[ωB97X-D3(BJ)] gaseous TiCl(OMe)⁻, doublet, anion of: chloro(methoxo)titanium: Hirshfeld charge on the Ti atom = -0.21 e, Hirshfeld charge on the Cl atom = -0.41 e, Hirshfeld charge on the methoxo ligand = -0.38 e, Hirshfeld spin population on the Ti atom = 1.02, Hirshfeld spin population on the Cl atom = 0.00, Hirshfeld spin population on the methoxo ligand = -0.01
[ωB97X-D3(BJ)] gaseous Ti(OMe)4(OH2)⁻, doublet, in loosely held pieces, anion of: aquatetramethoxotitanium: Hirshfeld charge on the Ti atom = 0.49 e, Hirshfeld spin population on the Ti atom = 0.89